Computed values

crystal; system; method; remark; result
monoclinic HfO2(010) between TiN(001) electrodes; "Ti atom (bonded to 1 H at 1.92 Å and 5 N at 2.01 to 2.14 Å; bonded to the added H; in the electrode's outer plane) at H on O's site (1.8 Å into the monoclinic HfO2(010) from the electrode's outer plane) in a stack"; DFT (r2SCAN); "one small model of the interface; the stack has a lower, rebuilt form"; Bader charge of Ti (ground state) 1.77 e
formation of [Si(C₂O₄)(OH)₃]⁻ and H₂O from [SiO(OH)₃]⁻ and C₂H₂O₄ in aqueous media; ligand, in any protonation state: oxalate; ωB97M-V/SMD//B3LYP-D4 with 12 explicit outer waters; not checked against measurements, and ωB97M-V/SMD's mean absolute error on binding constants is 1.8 log units; "log10 of the equilibrium constant at 25 °C 5.0; standard Gibbs energy of reaction at 25 °C -28.8 kJ/mol"
the reaction CH3C* → CH2C* + H* on Si-terminated hexagonal MoSi2(10-11); -; r2SCAN+rVV10//rev-vdW-DF2; the same calculation in rev-vdW-DF2 missed its lab check; activation barrier from the adsorbed reactant 0.45 eV
dissociation of adsorbed HF into F* and H* on Ru(0001) at a F precoverage of 9.8 nm⁻²; slab area 1.02 × 10⁻¹⁴ cm² per cell; harmonic transition-state theory on r2SCAN+rVV10//rev-vdW-DF2; "the same calculation in rev-vdW-DF2 missed its lab check on clean surfaces' barriers; an adsorbed state may be short-lived; the barrier may be too high, as the path starts above the reactants' lowest state; the layer rearranges into a higher form than its reference, and a lower one may exist"; "log10 of the forward rate constant in s⁻¹ (200 °C) -3.9; log10 of the forward rate constant in s⁻¹ (300 °C) -0.9; log10 of the forward rate constant in s⁻¹ (400 °C) 1.3"
GaS monolayer, free-standing, with one top-side S point vacancy and one Ir atom; -; HSE06+rVV10 on r2SCAN+rVV10 geometries; "not checked against measurements; the highest hop lies on one face, not in the crossing"; barrier to pass through the sheet from its deepest site 6.07 eV
non-crystalline Si₃N₄ with 4.3 surface NH₂ and 4.3 surface NH per square nanometer; "reaction N-H* + HfCp2Me2 → N-Hf(C5H5)2Me* + CH4 (HfCp2Me2 = bis(cyclopentadienyl)dimethylhafnium) at a full inhibitor layer of acetylacetone (enol) (bound by Hacac + NH2* → C5H7O2* + NH3; 3.4 per nm²), 1.16 nm² of surface per supercell"; r2SCAN+rVV10; "not checked against measurements; from a constrained structure, not a true saddle; its edge-sharing tetrahedra may be unusually reactive; one patch of a glass that a learned potential made; the slab has a lower form"; "transition-state energy (relative to the separated reactants) 7.35 eV; activation barrier (from the adsorbed state) 8.10 eV; shift of the transition-state energy by the inhibitor (inhibited less uninhibited surface, each at its best site) 7.28 eV"
4H-SiC; interstitial O next to a substitutional O impurity at the C site, 4H polytype, charge +1, spin 1/2, on the hexagonal site of C, about Cs symmetry, nucleus: C with 4 Si at 1.87 to 1.89 Å, 4.68 Å from the atom with the most spin; DD-PBE0 on HSE06 geometries; this charge is never the stable one; "isotropic ¹³C hyperfine coupling a 18.0 MHz; axial ¹³C hyperfine coupling b (A∥ = a + 2b) 1.70 MHz; net spin on the atom (in its Voronoi cell) 0.018 electrons"
bare W(110); "reaction [CH3S]* + MoCl5 → Cl* + [CH3S]MoCl4* at a full inhibitor layer of methanethiol (bound by MeSH → CH3S* + ½ H2; 8.1 per nm²), 1.48 nm² cell"; r2SCAN+rVV10; "not checked against measurements; a product has no bond to the surface, and might desorb"; "reaction energy (from the separated reactants to the adsorbed products) -2.23 eV; reaction energy (from the separated reactants to the separated products) -0.08 eV"